DFT results

BaSbAsO$_{6}$ (P312, no. 149), (11-20) surface, t$_{film}$ = 10.3 Å by r2SCAN+rVV10 (remark: doubtful: it includes the strain energy of another functional's geometry) → γ$_{surf}$ 1.1 J m⁻²
Ca4AgAu3Pb8 (I-42m) by HSE06 (remark: doubtful: it includes the strain energy of another functional's geometry) → E$_{form}$ -0.4 eV per atom